Computed values

## C2 Nb3 (Fddd, orthorhombic), (010) surface
r2SCAN results
surface energy: 2.18 J m-2

## Hf2 S3 (C2/m, monoclinic), (10-1) surface
r2SCAN results
surface energy: 0.57 J m-2

## Heusler Co2NbAl (Fm-3m), (211) surface
r2SCAN results
surface energy: 2.95 J m-2

## C54 titanium digermanide (Fddd, orthorhombic), (101) surface
r2SCAN+rVV10 results
surface energy: 1.68 J m-2